Computed values

pristine Pt(111), surface Pt atom (bonded to 9 Pt, and to Cl of the adsorbate; level with the adsorbate-free surface's top heavy atom) beside reacted SiHCl3 (split into Cl3Si (on Pt) and H (on Pt)), 0.94 nm⁻² coverage | r2SCAN+rVV10 (remark: other products may be lower) | shortest bond length Pt-Pt: 2.74 Å | longest bond length Pt-Pt: 2.83 Å | bond length Pt-Cl (to the adsorbate): 2.71 Å